1. ZB InP, Au interstitial defect, q = +1, defect density 1×10²⁰ cm⁻³, RTA at 300 K, without phonon-carrier scattering: r2SCAN + T-matrix and Boltzmann transport (remark: this method missed its lab check on dopants that give free carriers; the defect's scattering is probably a little low) frequency at which the cumulative κ<sub>L</sub> reaches 50% of its total 0.78 THz, phonon MFP at 50% thermal conductivity accumulation 250 nm